Simulation summary

According to r2SCAN+U, monoclinic Ca2CrTaO6 in P21/c has an electron DOS effective mass of 1.3 mₑ, an effective density of states for electrons at room temperature of 3.9e+19 cm⁻³, an energy separation to the next conduction band of the same spin of 0.03 eV, a hole effective mass mp* of 4.0 mₑ, a DOS effective mass m*_DOS (holes) of 5.3 mₑ and a valence band effective density of states Nv at room temperature of 3.1e+20 cm⁻³.
According to DFT (r2SCAN), tetragonal Ba2MgAg3Ga4 in P-4m2 has an imaginary part of the interband dielectric function at 0.5 eV of 71, an imaginary part of the interband dielectric function at 0.75 eV of 37, an imaginary part of the interband dielectric function at 1 eV of 33, an imaginary part of the interband dielectric function at 1.25 eV of 27, an imaginary part of the interband dielectric function at 1.5 eV of 22 and an imaginary part of the interband dielectric function at 2 eV of 12.